Calculations on an O atom (in C4H12O4Ti; bonded to C and Ti, and to Si of the surface) of reacted Ti(OMe)4 (turned into C4H12ClO4Ti (with Cl from the slab, on Si)) on Si(100)-(2×1), with one Cl on each dimer atom (coverage 0.85 per nm²) with HSE06 ΔSCF on r²SCAN+rVV10 geometries (remark: not checked against measurements; other products may be lower) yield a core-level O 1s binding-energy shift (relative to O bonded to C and Ti in gaseous Ti(OMe)4) of 0.91 eV.
With HSE06 ΔSCF on r²SCAN geometries, we obtain for an O atom (neighbours Zn at 1.95 Å (which has 4 O), Zn at 2.03 Å (4 O), Zn at 2.06 Å (4 O), In at 2.18 Å (6 O)) in amorphous In-Zn oxide (In:Zn = 1:2) (defect-free, quenched sample 6) (remark: not checked against measurements; a learned potential made the glass) an O 1s core-level shift (CLS) from the mean O binding energy in the pristine film of 0.29 eV.